DFT results

| Formula | System | Functional | Remark | Result |
|---|---|---|---|---|
| cyclo[CH(SiCl)CHCHCHCH]* → Cp(ads) + SiCl* on the Si/Ti-terminated (0001) surface of Ti₅Si₃ | - | RPBE//rev-vdW-DF2 | the program warned about an electronic state; only an estimate, as no saddle converged | activation barrier from the adsorbed reactant 0.01 eV |
| SiHCl₃* → SiHCl₂* + Cl* on Rh(100) | - | r2SCAN+rVV10//rev-vdW-DF2 | the same calculation in rev-vdW-DF2 missed its lab check; it probably has a faster way to split; further bonds break past the saddle | activation barrier from the adsorbed reactant 0.08 eV; energy of the transition state relative to the gas-phase reactant -0.79 eV |
| the reaction N2H4* → NH2NH* + H* on Mo(110) precovered with 7.1 CO per nm² | 1.12 nm² cell | optB88-vdW//rev-vdW-DF2 | the same calculation in rev-vdW-DF2 missed its lab check on clean surfaces' barriers | activation barrier from the adsorbed reactant 1.03 eV; reverse activation barrier from the separately adsorbed products 1.79 eV; energy of the transition state less that on the clean surface, both relative to the gas -0.22 eV |
| step SiH₃* → SiH₂* + H* on Si-precovered CsCl-type RuSi(110) (Ru/Si termination, 14.4 Si nm⁻²) | A = 0.97 nm² | r2SCAN+rVV10//rev-vdW-DF2 | the same calculation in rev-vdW-DF2 missed its lab check on clean surfaces' barriers; the surface itself rearranges; the barrier may be too high, as the path starts above the reactants' lowest state | activation barrier from the adsorbed reactant 0.83 eV; reverse activation barrier from the separately adsorbed products 0.99 eV |
| reaction Pt(CH3)3(Cp)* → Pt(cyclo[CCHCHCHCH])(CH3)3* + H* on Si-terminated PtSi(011) (axes b < a < c) precovered with 3.8 CH3 per nm² | A = 1.58 nm² | optB88-vdW//rev-vdW-DF2 | the same calculation in rev-vdW-DF2 missed its lab check on clean surfaces' barriers | activation barrier from the adsorbed reactant 1.15 eV; energy of the transition state relative to the gas-phase reactant -0.63 eV |
| F elimination from adsorbed SiF₃ to adsorbed SiF₂ on Si-terminated ZrSi₂(021) (lattice axes c < a < b) | - | RPBE//rev-vdW-DF2 | the barrier may be too low, as DFT didn't follow the whole path | activation barrier from the adsorbed reactant 1.08 eV |
| the reaction Co(CH3NC(CH3)NCH2)* → Co* + CH3NC(CH3)NCH2* on Co/Si-terminated CoSi2(110) | - | optB88-vdW//rev-vdW-DF2 | the same calculation in rev-vdW-DF2 missed its lab check; an earlier saddle may be higher | activation barrier from the adsorbed reactant 0.34 eV |
| reaction AlH3(N(CH3)3)* → AlH3* + N(CH3)3* on Al/Rh-terminated RhAl(110) precovered with 5.9 Cl per nm² | A = 1.01 nm² | r2SCAN+rVV10//rev-vdW-DF2 | the same calculation in rev-vdW-DF2 missed its lab check on clean surfaces' barriers; the layer rearranges into a higher form than its reference, and a lower one may exist; the barrier may be too high, as the path starts above the reactants' lowest state; only an estimate, as no saddle converged | activation barrier from the adsorbed reactant 1.22 eV |
| CCHCO* → CCHC* + O* on Ir(100) | - | r2SCAN+rVV10//rev-vdW-DF2 | the same calculation in rev-vdW-DF2 missed its lab check | activation barrier from the adsorbed reactant 1.26 eV |
| surface reaction cyclo[CH₂CH₂CH₂CH₂CH₂CH₂CH₂CH]* -> cyclo[CH₂CH₂CH₂CH₂CH₂CH₂CHCH]* + H* on the (001) face of η2-CuAl, Al/Cu-terminated, in the b < c < a setting | - | optB88-vdW//rev-vdW-DF2 | the same calculation in rev-vdW-DF2 missed its lab check | activation barrier from the adsorbed reactant 1.03 eV |
| SiH(CH₃)₃* → SiH(CH₃)₂* + CH₃* step on acac-precovered Ru(0001) (2.5 acac nm⁻²) | 1.59 nm² cell, acac: acetylacetonate | rev-vdW-DF2 | this method missed its lab check on clean surfaces' barriers; the saddle has no imaginary mode on a rigid slab; DFT didn't follow the whole path; an earlier saddle may be higher | activation barrier from the adsorbed reactant 0.73 eV |
| elementary step CHNH* → CH* + NH* on the Al-terminated D0₂₃-ZrAl₃(110) slab | - | rev-vdW-DF2 | this method missed its lab check | activation barrier from the adsorbed reactant 0.76 eV |
| reaction Hf(MeCp)(CH3)* → Hf(MeCp)* + CH3* on Si-terminated HfSi(210) (axes b < c < a) | - | r2SCAN+rVV10//rev-vdW-DF2 | the same calculation in rev-vdW-DF2 missed its lab check | activation barrier from the adsorbed reactant 1.60 eV |
| reaction MoH2(Cp)* → MoH(Cp)* + H* on Si-terminated Mo5Si3(110) | - | rev-vdW-DF2 | this method missed its lab check | activation barrier from the adsorbed reactant 0.03 eV |
| reaction Ru(acac)2(CO)2* → Ru(acac)(CO)2* + acac* on Al-terminated RuAl(100) precovered with 4.3 C2H5 per nm² | 1.61 nm² cell, acac: acetylacetonate | rev-vdW-DF2 | this method missed its lab check on clean surfaces' barriers; only an estimate, as no saddle converged | activation barrier from the adsorbed reactant 0.62 eV |
| H elimination from adsorbed cyclo[CCHCHCHCH] to adsorbed cyclo[CCCHCHCH] plus adsorbed H on the Al-terminated Ni₂Al₃(101̄1) surface | - | RPBE//rev-vdW-DF2 | the barrier may be far too high, as the path may not begin at the reactant's lowest pose | activation barrier from the adsorbed reactant 1.52 eV |